gaseous W(C16H20)H2 (C16H20 has SMILES CC(C)(c1ccc[cH-]1)C(C)(C)c1ccc[cH-]1) (from the crystal with space group C2/c, 4 formula units per primitive cell, hypothetical packing copied from the Mo analogue) was studied in rev-vdW-DF2, where its dipole moment equals 2.44 D and its mean W-C bond length equals 2.284 Å.

Within LAK on r2SCAN geometries, a Zn atom (bonded to 3 O and 1 H; to 3 O without the defect; 1.75 Å from the defect) at interstitial H (charge -1; as H on metal; nearest metals Zn at 1.7 Å, Zn at 1.8 Å, Ga at 3.3 Å, In at 3.5 Å and In at 3.6 Å) in a-InGaZnO4 (low density, 5.24 g/cc) (remark: such values missed their lab check; a learned potential made the glass; usually not the lowest form at this charge; includes a lasting rearrangement of the glass) is found to have a quadrupole coupling C_Q of ⁶⁷Zn of 17.3 MHz.

cobalt impurity at the CSL Σ9 (114)[1-10] symmetric tilt boundary in fcc rhodium (substituting for Rh 1.1 Å from the boundary plane, one solute atom per 1.23 nm²) was studied in r²SCAN (remark: this method missed its lab check), where its segregation energy from a substitutional site in bulk Rh (negative if bound) equals -0.16 eV.

a free-standing (011) slab of monoclinic (P21/c) ZrO2 with 8 cation layers (at +3% biaxial strain, bare) was studied in one-shot HSE06 on r2SCAN+rVV10 orbitals and geometries (remark: not checked against measurements; the k-mesh can miss a band edge), where its ionisation energy (mean of both faces) equals 7.02 eV, its electron affinity (mean of both faces) equals 1.76 eV and its computed band gap (counting any surface states) equals 5.26 eV.

Within DFT-LDA, Ca/Ti co-substituted AlN in the layered hexagonal phase, kept flat, with cation-site fractions of 8.33% and 8.33%, respectively (stress-free, one quasi-random Al40Ca4Ti4N48 cell) (remark: not checked against measurements) is found to have an energy relative to the wurtzite phase of 132.1 meV per formula unit.

Within r²SCAN, gold in Fm-3m (in tension along [100], other stresses relaxed) (remark: past the first instability in r2SCAN) is found to have a transverse strain (along [010], at 25% tensile strain) of -6.6 %, a transverse strain (along [010], at 27.5% tensile strain) of -6.9 %, a transverse strain (along [010], at 30% tensile strain) of -7.1 %, a transverse strain (along [010], at 32.5% tensile strain) of -7.3 %, a transverse strain (along [010], at 35% tensile strain) of -7.5 % and a transverse strain (along [010], at 37.5% tensile strain) of -7.7 %.

the gas-phase ion-pair formation e⁻ + CH2NHMe → MeN=CH2⁺ + H⁻ + e⁻ (parent molecule: methylaminomethyl radical) was studied in B2GP-PLYP-D3(BJ)//ωB97X-D3(BJ) (remark: not checked against measurements), where its thermochemical threshold energy at 0 K equals 9.94 eV.

Within r2SCAN-D4/SMD//B3LYP-D4, the reaction of aqueous HF plus H3O⁺ that breaks the Ti–N bond in a Ti(OH)3-NH2 cluster representing the oxidized surface of titanium nitride (3 further explicit waters, etchant at 1 mol/L, its parts already together, a path on which the metal first binds the new group) (remark: this method missed its lab check; the change with temperature is unreliable; the metal has fewer neighbors than in many solids, so may react far more easily than its film; the metal may hold too few waters; ωB97M-V's barriers on metals are below measured ones) is found to have a log10 of the Eyring rate per bond in s⁻¹ (80 °C, 1 mol/L of preassociated etchant) of 6.9.

Within rev-vdW-DF2//r2SCAN+rVV10, XeF2 adsorbed on fluorinated monoclinic HfO2(001), with 7.6 bridging F per nm² (coverage 0.95 per nm², reacted: split into Xe (unbound) and 2 × F (on Hf), 2 Xe-F bonds opened) (remark: not checked against measurements; one of several forms of this termination; the surface is metastable, as it has a lower form; other products may be lower) is found to have a reactive adsorption energy from the gas (negative if exothermic) of -0.91 eV.

Within PBEsol on r2SCAN+rVV10 geometries, a freestanding rutile-type TiO2 (P42/mnm) nanosheet with (101) faces and a thickness of 6 cation layers (2×1 cell, with 1 NH3 taken up on each face per 50 Å² cell) (remark: not checked against measurements; sensitive to the arrangement of H) is found to have a magnitude of the difference between its faces' vacuum levels of 0.00 eV.

the ruthenium–indium neutral-atom pair in isolation (lowest electronic state found) was studied in scalar-relativistic r2SCAN, where its energy of the next electron configuration found above the lowest (1.5 Å apart) equals 0.74 eV, its energy of the next electron configuration found above the lowest (1.6 Å apart) equals 0.14 eV, its energy of the next electron configuration found above the lowest (1.8 Å apart) equals 0.05 eV, its energy of the next electron configuration found above the lowest (2 Å apart) equals 0.12 eV, its energy of the next electron configuration found above the lowest (2.2 Å apart) equals 0.19 eV and its energy of the next electron configuration found above the lowest (2.4 Å apart) equals 0.05 eV.

Within RPBE on rescaled r2SCAN geometries, an isolated [010] wire in vacuum, 0.81 nm in diameter, of titanium disilicide in Fddd (with a the shortest axis and c the longest, 30 atoms per repeat, as Ti10Si20) (remark: partly reconstructed from the ideal cut; functionals differ widely on its moments) is found to have a largest atomic magnetic moment of 0.39 μB, a lowest atomic magnetic moment (negative if opposed to the largest) of 0.00 μB and a net sum of the atomic magnetic moments (per 30-atom cell) of 1.12 μB.

A C atom (in C4F6; bonded to F and 2 C; one of 2 alike) of reacted octafluorocyclobutane (split into C4F6 (on Ti) and 2 × F (on Ti)) on pristine TiN(100) (coverage 0.86 per nm²) was studied in r2SCAN ΔSCF on r2SCAN+rVV10 geometries (remark: not checked against measurements; other products may be lower), where its initial-state part of the C 1s shift (relative to C bonded to 2 F and 2 C in gaseous C4F8, after adding the adsorbate-free surface's work function) equals -2.81 eV.

Within r²SCAN, substitutional Zr on the Al sublattice at an anti-phase boundary on (112) in ruthenium monoaluminide in Pm-3m (with a shift of 1/2[11-1], after sliding sideways from the ideal structure) is found to have a Bader charge of Zr (on the site nearest the fault plane) of 1.40 e, a distance from Zr to its nearest atom (on the site nearest the fault plane) of 2.591 Å, a Bader charge of Zr (far from the fault) of 1.59 e, a distance from Zr to its nearest atom (far from the fault) of 2.654 Å and a relaxation volume (far from the fault) of 8.7 Å³.

perovskite SrTiO3 with 4 La for Sr and 4 Ga for Ti in 8 formula units (one quasi-random cell, stress-free, space group P1, pseudocubic axes a ≤ b ≤ c) was studied in DFT-LDA (remark: the same calculation in PBEsol on the r2SCAN+rVV10 structure missed its lab check), where its optical permittivity along a equals 5.41, its optical permittivity along b equals 5.40 and its optical permittivity along c equals 5.49.

Within r²SCAN, Si on As's site next to a vacancy of As in zinc-blende GaAs in F-43m (charge +2) (remark: such values missed their lab check; one k-point can split like atoms by about 0.3 eV) is found to have an initial-state As 3d binding-energy shift from the perfect crystal (one atom 6.0 Å from the defect's centre) of 0.20 eV and an initial-state As 3d binding-energy shift from the perfect crystal (one atom 6.1 Å from the defect's centre) of 0.63 eV.

AuGeSc in P63mc (r2SCAN structure) was studied in r2SCAN + Boltzmann transport with a constant relaxation time (remark: this method missed its lab check on Hall coefficients for a constant mean free path; its Fermi surface is small, so slight doping could change this greatly; a component's sign depends on the scattering that is assumed), where its ordinary weak-field Hall coefficient at 295 K (negative if electron-like) (field along a) equals 198 ×10⁻¹⁰ m³/C, its ordinary weak-field Hall coefficient at 295 K (negative if electron-like) (field along c) equals 301 ×10⁻¹⁰ m³/C and its ordinary weak-field Hall coefficient at 295 K (negative if electron-like) (averaged over directions) equals 232 ×10⁻¹⁰ m³/C.

Within r2SCAN+rVV10 on rev-vdW-DF2 geometries, an ordered monolayer of the thiol C11H22S (R-SH → RS* + ½ H2, R = undec-10-enyl) on pristine (110) facet of Mo (4.77 molecules per nm², 1 per cell) (remark: not checked against measurements) is found to have a reaction energy per molecule (from the uncoated surface and the gas, negative if favourable) of -3.51 eV and a work function of the uncoated surface of 4.76 eV.

Within HSE06 on r2SCAN geometries, an isolated K atom dissolved in borosilicate glass (B/Si = 4/15) (Fermi level at mid-gap) (remark: not checked against measurements; the glass is a bond-switching model) is found to have a most stable charge state of 1 e.

Interstitial hydrogen complexed with a substitutional carbon impurity at the oxygen site (H_i–C_O) in ordered Hf0.5Zr0.5O2 in Pc (polar orthorhombic phase, Hf and Zr in alternate (001) planes, charge 0, spin 1/2, on the O site with 2 Hf and 1 Zr at a mean 2.11 Å, about C1 symmetry, nucleus: Hf with 6 O at 2.07 to 2.23 Å, 1 C at 2.15 Å and 1 H at 2.54 Å, 2.15 Å from the atom with the most spin) was studied in DD-PBE0 on HSE06 geometries (remark: this charge is never the stable one), where its net spin on the atom (in its Voronoi cell) equals 0.005 electrons.

Within r2SCAN+rVV10, one Ni atom on free-standing monolayer 1T-HfS2 with two S vacancies, one in each face and as close as they can be (where it lands) (remark: this method missed its lab check) is found to have a distance from the sheet's mid-plane of 1.00 Å.

The metal atom (of those within 4 Å) whose 1s level changes most at an O vacancy (charge +2) in amorphous In-Ga-Zn oxide (In:Ga:Zn = 3:1:1) was studied in LAK ΔSCF on r2SCAN geometries (remark: not checked against measurements; a learned potential made the glass; without the cell's charged background, about 0.2 eV higher per unit of positive charge; some sites aren't minima in HSE06; some sites include a lasting rearrangement of the glass), where its core-level In 3d binding-energy shift (relative to its element's mean in the defect-free film, mean over 10 sites where that is In) equals 0.40 eV, its core-level In 3d binding-energy shift (relative to its element's mean in the defect-free film, lowest of 10 sites where that is In) equals 0.04 eV, its core-level In 3d binding-energy shift (relative to its element's mean in the defect-free film, highest of 10 sites where that is In) equals 0.80 eV, its core-level In 3d binding-energy shift (relative to its element's mean in the defect-free film, mean over the 3 sites where it's bonded to 4 O) equals 0.62 eV and its core-level In 3d binding-energy shift (relative to its element's mean in the defect-free film, mean over the 7 sites where it's bonded to 5 O) equals 0.30 eV.

near-interface oxygen vacancy in a-HfO2/a-InGa3Zn2O8 (0.7 Å into the amorphous InGa3Zn2O8 from interface 2, total charge +2, reaction: H in the O vacancy + H on a nearby anion → the vacancy + H2) was studied in r2SCAN + transition-state theory with a kT/h prefactor (remark: one path at one site in one model; the reactants have a lower arrangement; the start differs between HSE06 and r2SCAN; not checked against measurements), where its log10 of the zero-point-corrected forward rate per second (at 125 °C) equals 9.7 and its log10 of the zero-point-corrected forward rate per second (at 400 °C) equals 11.2.

Within optB88-vdW on rev-vdW-DF2 geometries, an ordered monolayer of the phosphonic acid C11H25O3P (R-PO(OH)2 → RPO3H* + H*, R = undecyl, H* on a surface anion) on alpha-phase Al2O3 with a clean exposed (0001) plane (remark: not checked against measurements; a small difference, which magnifies errors; at one density or more, protons moved, so the layer isn't quite the equation's product; at one density or more, includes a rearrangement of the surface) is found to have a reaction energy per added molecule (on going from 2.56 to 3.41 per nm², negative if favourable) of -3.0 eV and a reaction energy per added molecule (on going from 3.41 to 5.11 per nm², negative if favourable) of -4.6 eV.